a-SiO₂ (4.1 OH/nm²), reaction O-H* + Hf(OiPr)4 → O-Hf(OiPr)3* + iPrOH (Hf(OiPr)4 = tetraisopropoxohafnium) at a full inhibitor layer of acetic acid (bound by AcOH + OH* → C2H3O2* + H2O; 3.4 per nm²), less one molecule per cell,, in-plane cell area 1.45 nm², pressure of the gas 10 Pa | transition-state theory on r2SCAN+rVV10 (remark: not checked against measurements; an unconfirmed saddle; one patch of a glass that a learned potential made; the separated products may be too high; the slab has a lower form; with estimated vibrations) | base-10 logarithm of the per-site net rate in s⁻¹ at 150 °C, assuming no competing reactions 4.0 | base-10 logarithm of the per-site net rate in s⁻¹ at 250 °C, assuming no competing reactions 4.0 | base-10 logarithm of the per-site net rate in s⁻¹ at 350 °C, assuming no competing reactions 3.5